formula & symmetry & case & theory & remark & highest zone-center phonon [cm⁻¹] \\
\hline
Ta₅Mo₂ & I4/mmm & - & DFT-PBEsol & without LO-TO splitting & 234 \\
KAlC2O6 & R-3 & - & DFT-r2SCAN & without LO-TO splitting & 1453 \\
Ti₃Sn & Pm-3m & - & HSEsol & without LO-TO splitting & 264 \\
NiCuSb₂ & P-3m1 & -2% equibiaxial strain in (11-20) & CHGNet 0.3.0 (machine-learned potential) & without LO-TO splitting & 176 \\
ICl & P2₁/c & - & r²SCAN+D3(BJ) & without LO-TO splitting & 327 \\
Ba₂Bi₃ & Immm & -1% equibiaxial strain in (001) & MACE-MPA-0 (machine-learned potential) & without LO-TO splitting & 96 \\
AsSeCl & P2₁/m & - & DFT (LDA) & without LO-TO splitting & 276 \\
NaLiSrBr4 & Cm & at 4 GPa & PET-OMAD-S (machine-learned potential) & without LO-TO splitting & 283 \\
CoIn2 & I4/mcm & - & PET-OMat-S (machine-learned potential) & without LO-TO splitting & 217 \\
Cd2HgZnSe3S & Pmm2 & +1.2% biaxial strain in the (001) plane & Stillinger-Weber (force field) & without LO-TO splitting & 411 \\
MgCd₄Te₅ & I-4 & - & DFT-PBEsol & without LO-TO splitting & 241 \\
Au₂Cu & I4/mmm & - & DFT-r2SCAN & without LO-TO splitting & 192 \\